Computed values

[LDA] ordered Sn₀.₅Ge₀.₅Bi₂Se₄, two-dimensional (2D) nanosheet, both in-plane lattice constants changed by +4% (remark: doubtful): work function Φ = 5.97 eV
[r2SCAN] ordered SrSe₀.₈Te₀.₂ in #87: average volume per atom = 32.3 A^3/atom